WPtAu(100) surface (P4/nmm, no. 129), 5.5 Å film
functional: HSEsol
work function: 5.07 eV

Co17Sb (Amm2, no. 38), close pair
functional: DFT-r2SCAN
shortest distance between the two Sb atoms: 2.850 Å

AuInTe2 (I-42m)
functional: r2SCAN+SOC
theoretical band gap: 1.32 eV

LiReO3 (R3c), (11-20) surface, 7.6 Å film
functional: HSE12
remark: doubtful: it includes the strain energy of another functional's geometry
surface energy: 0.82 J/m²

Mg4PtPdGe2, (11-20) film, about 9 Å thick, with Cd for the outermost Mg
functional: DFT-PBEsol
work function: 4.45 eV

iridium(IV) oxide (IrO2) (P4_2/mnm, no. 136), neutral oxygen monovacancy, 24-atom cell
functional: LAK
density of states within about 0.4 eV of the Fermi level: 0.477 states/eV per atom

CaPb3Mo2O10 (Pmm2, no. 25)
functional: DFT-HSE06
onset of strong absorption (10 per μm): 3.515 eV
reflectance at 589 nm: 14.65 %
refractive index at 589 nm: 2.240
extinction coefficient at 589 nm: 0.000
refractive index at 193 nm: 2.359
extinction coefficient at 193 nm: 1.277

FrLi2P (Pmmn, no. 59)
functional: DFT-PBEsol
elastic Debye temperature: 190.8 K